Simulation summary

At the r2SCAN+rVV10 level, an isolated Mo adatom on Cu(100) whose top layer contains Pb at a fraction of 1/4 (remark: this method missed its lab check on metal adatoms; functionals disagree on its spin; the added element's arrangement is assumed; one such structure, met by chance) shows an adsorption energy from the free atom, once it has entered or rearranged the surface of -3.823 eV.